| Formula | Space group | Theory | Magnetic moment [μB/atom] |
|---|---|---|---|
| V9S8 | P1, no. 1 | DFT-r2SCAN | 0.00 |
| RbCaVF6 | Imma, no. 74 | r²SCAN+U | 0.22 |
| Bi6TaO12 | R-3, no. 148 | DFT-r2SCAN | 0.00 |
| FrZnVP6O18 | P1 | r²SCAN+U | 0.07 |